DFT results

[r2SCAN-D4//ωB97X-D3(BJ)] gas-phase dissociative ionization e⁻ + Zn(NEt2)2 → Zn(NEt2) + NEt2⁺ (rearranged) + 2 e⁻ (remark: not checked against measurements): thermochemical threshold energy at 0 K = 8.19 eV
[r2SCAN meta-GGA] amorphous InGaZnO4, O atom (bonded to 1 In, 1 Ga and 2 Zn; 3.09 Å from the defect) at an O vacancy (charge 0; the missing O was bonded to 1 In, 1 Ga and 2 Zn; nearest metals Ga at 1.5 Å, Zn at 1.7 Å, In at 2.3 Å, Zn at 2.6 Å and Zn at 3.3 Å) (remark: not checked against measurements; a learned potential made the glass; with the core hole its sign may differ): initial-state O 1s binding-energy shift (relative to its element's mean in the defect-free film) = 0.46 eV, initial-state O 1s binding-energy shift (relative to the same atom without the defect) = -0.14 eV
[PBEsol ΔSCF on r2SCAN+rVV10 geometries] H-terminated Si(111) (one H per top-layer Si atom), C atom (in C2H5O2; bonded to 3 H and C) of reacted acetic acid (turned into C2H5O2 (with H from the slab, on Si)), coverage = 0.87/nm2 (remark: not checked against measurements; other products may be lower): core-level C 1s binding-energy shift (relative to C bonded to 3 H and C in gaseous AcOH) = -1.53 eV
[r2SCAN meta-GGA] substitutional N_O in the a-HfO2-based stack between W(110) electrodes, O excess 6.2 nm⁻², 1.3 Å from the outermost electrode layer at interface 1, site with 1 Hf + 2 W nearest neighbours, areal density 8.8×10¹³ cm⁻² (remark: one site in one model): number of Bader electrons that the electrode gains from the defect = -0.35, length of the N atom's shortest bond, to W = 2 Å, Bader charge of the N atom = -1.55 e
[transition-state theory on rev-vdW-DF2//r2SCAN+rVV10] hydroxylated α-cristobalite SiO2(101) with 4.9 single silanols per nm², reaction O-Si(SiCl3)Cl2* + H → O-Si(SiCl3)Cl* + HCl (ligand's removal by a hydrogen atom; following O-H* + Si2Cl6 → O-Si(SiCl3)Cl2* + HCl; the grafted Si is bonded to one O of the surface; SiCl3 = trichlorosilyl), lateral cell area of 1.63 nm² (remark: not checked against measurements): log10 of the rate of crossing the barrier in s⁻¹ (from the gas at 1 Torr, per free site, 100 °C) = 1.1, log10 of the rate of crossing the barrier in s⁻¹ (from the gas at 1 Torr, per free site, 200 °C) = 2.0, log10 of the rate of crossing the barrier in s⁻¹ (from the gas at 1 Torr, per free site, 300 °C) = 2.6, log10 of the rate of crossing the barrier in s⁻¹ (from the gas at 1 Torr, per free site, 400 °C) = 3.1
[ωB97M-V//ωB97X-D3(BJ)] the gas-phase dissociative ionization e⁻ + GaH2(NEtMe) → GaH2 + NEtMe⁺ (rearranged) + 2 e⁻ (remark: not checked against measurements): thermochemical threshold energy at 0 K = 8.55 eV
[transition-state theory on r2SCAN+rVV10] clean W(110), reaction [C5H4N]* + Hf(OtBu)4 → OtBu* + [C5H4N]Hf(OtBu)3* (Hf(OtBu)4 = tetrakis(tert-butoxo)hafnium) at a full inhibitor layer of pyridine (bound by pyridine → C5H4N* + ½ H2; 4.7 per nm²), less one molecule per cell,, 1.48 nm² surface unit cell, gas-phase pressure of 10 Pa (remark: not checked against measurements; from a constrained structure, not a true saddle; with estimated vibrations): log10 of the prefactor of the reaction from the adsorbed state in s⁻¹ (250 °C) = 9.7, log10 of the rate constant of the reaction from the adsorbed state in s⁻¹ (250 °C) = -25.9
[optB88-vdW//r2SCAN+rVV10] amorphous HfO2 surface with an OH density of 6.7 nm⁻², reaction [C2H3O2]* + Hf(NEtMe)4 → NEtMe* + [C2H3O2]Hf(NEtMe)3* (Hf(NEtMe)4 = tetrakis(ethylmethylamido)hafnium) at a full inhibitor layer of acetic acid (bound by AcOH + OH* → C2H3O2* + H2O; 6.7 per nm²), less one molecule per cell,, slab cell with a surface area of 1.19 nm² (remark: not checked against measurements; an unconfirmed saddle; one patch of a glass that a learned potential made): transition-state energy (relative to the separated reactants) = 0.70 eV
[optB88-vdW//rev-vdW-DF2] reaction SiCl* → Cl* + Si* on Ru/Si-terminated CsCl-type RuSi(110) (remark: not checked against measurements): reaction energy (each species adsorbed separately) = 0.72 eV
[LAK on r2SCAN geometries] amorphous mixed oxide of indium, gallium and zinc in the atomic proportions 5:1:3, Ga atom (bonded to 4 O at 1.82 to 1.88 Å) (the lower in coupling of 2 such), quenched, defect-free, sample ID 1 (remark: such values missed their lab check; a learned potential made the glass): quadrupole coupling C_Q of ⁷¹Ga = -13.3 MHz
[r2SCAN meta-GGA] ScAl3 (Pm-3m, #221), Co replacing Sc at an intrinsic superlattice stacking fault with (111) fault plane, fault vector 1/3[-1-12]: Bader charge of Co (on the site nearest the fault plane) = -1.95 e, distance from Co to its nearest atom (on the site nearest the fault plane) = 2.426 Å, Bader charge of Co (far from the fault) = -2.32 e, distance from Co to its nearest atom (far from the fault) = 2.397 Å, relaxation volume (far from the fault) = -7.7 Å³
[r2SCAN meta-GGA] Mo (Im-3m), Te on Mo's site at the coherent twin boundary on (112) (remark: not checked against measurements): segregation energy (on the site nearest the fault plane, negative if bound) = -0.368 eV, segregation energy (on the lowest site near the fault, negative if bound) = -0.397 eV
[r2SCAN with semicore states] amorphous mixed oxide of indium, gallium and zinc in the atomic proportions 1:3:2, Ga atom (bonded to 4 O at 1.83 to 1.87 Å), quenched, defect-free, sample ID 7 (remark: such values missed their lab check; a learned potential made the glass): quadrupole coupling C_Q of ⁷¹Ga = -9.5 MHz
[r2SCAN meta-GGA] amorphous mixed oxide of indium, gallium and zinc in the atomic proportions 1:1:4, Zn atom (bonded to 4 O; 2.03 Å from the defect) at an O vacancy (charge +2; the missing O was bonded to 2 In, 1 Ga and 1 Zn; nearest metals In at 1.9 Å, Zn at 2.0 Å, Ga at 2.4 Å, In at 2.6 Å and Zn at 3.2 Å) (remark: not checked against measurements; a learned potential made the glass; without the cell's charged background, about 0.2 eV higher per unit of positive charge; with the core hole its sign may differ): initial-state Zn 1s binding-energy shift (relative to its element's mean in the defect-free film) = 0.59 eV, initial-state Zn 1s binding-energy shift (relative to the same atom without the defect) = 0.11 eV
[HSE06 on r2SCAN+rVV10 geometries] a free-standing (111) film of 2 cation layers cut from polar orthorhombic (Pca21) ZrO2, polar axis c, with 4 × (O replaced by 2 F) on each face per 46 Å² cell, faces named by its polarization as cut (remark: not checked against measurements; the film left that phase as it relaxed, and what it became depends on the search; the phase may yet survive in DFT; the k-mesh can miss a band edge): ionisation energy (polarization's positive face) = 10.54 eV, ionisation energy (polarization's negative face) = 10.06 eV, electron affinity (polarization's positive face) = 4.47 eV, electron affinity (polarization's negative face) = 3.99 eV, calculated band gap (counting any surface states) = 6.1 eV
[r2SCAN+rVV10//rev-vdW-DF2] cleavage reaction C2H2(a) → 2 CH(a) on the CO-covered Rh(111) facet (6.0 CO per square nanometre), lateral cell area: 1.01 nm² (remark: the same calculation in rev-vdW-DF2 missed its lab check on clean surfaces' barriers; the slab's lower magnetic state isn't used): activation barrier from the adsorbed reactant = 0.71 eV, reverse activation barrier from the separately adsorbed products = 1.12 eV
[ωB97M-V//r2SCAN+rVV10] ZrO2(-111) (monoclinic, fluorinated surface, 18.0 F/nm²), reaction Zr* + 4 F* + 3 SiCl4(g) → Zr vacancy + ZrFCl3(g) + 3 SiFCl3(g) at a top Zr atom (originally bonded to already come out onto the surface, 6.4 Å from its site, and has 6 F), with surface reconstruction, 1.33 nm² surface cell (remark: r2SCAN+rVV10 missed its lab check on which materials etch; the surface has many rebuilt forms, and lower ones may exist; the surface is metastable, as it has a lower form): overall reaction energy per atom removed = 1.63 eV
[RPBE-D3(0) on r2SCAN+rVV10 geometries] one N atom on free-standing graphene with a single C vacancy (remark: barely checked against measurements): binding energy (at its deepest site, against the free atom, positive if bound) = 11.49 eV, energy relative to ½ N2 (at its deepest site) = -6.46 eV, energy relative to an adatom on the pristine sheet (at its deepest site) = -10.84 eV
[r2SCAN meta-GGA] amorphous Ga-Zn mixed oxide with a molar Ga-to-Zn ratio of 1:1, Ga atom (with a share of the trapped electrons; neighbours O at 1.88, 1.90 and 1.94 Å; nearest metal Ga at 2.41 Å; 4.46 Å from the defect) at interstitial H (charge -1; as a hydroxyl; nearest metals Ga at 2.4 Å, Ga at 2.5 Å, Zn at 2.5 Å, Ga at 2.7 Å and Ga at 2.9 Å) (remark: such values missed their lab check; a learned potential made the glass; metals trap two of the electrons, and in HSE06 such forms are almost never as stable as charge +1; includes a lasting rearrangement of the glass): quadrupole coupling C_Q of ⁷¹Ga = -20.6 MHz, field-gradient asymmetry η = 0.45
[transition-state theory on optB88-vdW//r2SCAN+rVV10] amorphous Al2O3 surface with an OH density of 7.2 nm⁻², reaction butanal → C4H7O* + H* (as an enolate), 1.11 nm² surface unit cell, gas-phase pressure of 10 Pa (remark: r2SCAN+rVV10 missed its lab check on sticking probabilities; includes a surface proton's move; one patch of a glass that a learned potential made; the slab has a lower form; with estimated vibrations): log10 of the rate constant of the reaction from the adsorbed state in s⁻¹ (250 °C) = 3.0
[ωB97M-V/SMD//B3LYP-D4] the first intermediate in the aqueous cleavage of the Ge-H bond of Ge(SiH3)F2-H (a cluster model of SiGe) by HF2⁻, 3 further explicit waters, etchant at 1 mol/L, associative path; at this point: adduct: Ge-H Wiberg bond order (bond to the leaving group) = 0.90, intrinsic atomic orbital charge on the central Ge = 1.10 e, intrinsic atomic orbital charge on the leaving H = -0.11 e
[PBEsol on r2SCAN geometries] Ir (Fm-3m, #225), O in an interstitial site at the coherent twin boundary with (111) twin plane (remark: not checked against measurements): segregation energy (on the lowest site in the fault, negative if bound) = -0.018 eV
[optB88-vdW//r2SCAN+rVV10] clean Cu(100), reaction MoF6 → MoF5* + F*, slab cell with a surface area of 1.01 nm² (remark: not checked against measurements): reaction energy (from the separated reactants to the adsorbed products) = -0.56 eV
[B2GP-PLYP-D3(BJ)//ωB97X-D3(BJ)] PH2PH + H channel of gas-phase P2H4 dissociation, parent molecule: diphosphane (remark: not checked against measurements): bond dissociation energy at 0 K = 3.23 eV